aqueous cleavage of the Si-N bond of Si(NH2)3-NH2 (a cluster model of silicon nitride) by H2O2 (keeping its O-O bond), extra explicit waters: 3, etchant: 1 M, mechanism: associative by PBE0-D3(BJ)/SMD//B3LYP-D4 (remark: this method missed its lab check; the change with temperature is unreliable; ωB97M-V's Si-N barriers are far below those from measured etch rates) => lg(k/s⁻¹) per bond from Eyring theory at 80 °C and c(etchant) = 1 mol/L 4.1